Crystal  Case  Functional  Remark  Reaction energy (from the separated reactants to the separated products) [eV]
aminated m-HfO2(001) (3.8 μ-NH2 and 3.8 μ-OH per nm²)  reaction O-H* + HfCl4 → O-HfCl3* + HCl at a full inhibitor layer of butanethiol (bound by BuSH + NH2* → C4H9S* + NH3; 3.8 per nm²), 1.06 nm² supercell  optB88-vdW//r2SCAN+rVV10  not checked against measurements; other bonds change too; the slab has a lower form  -0.20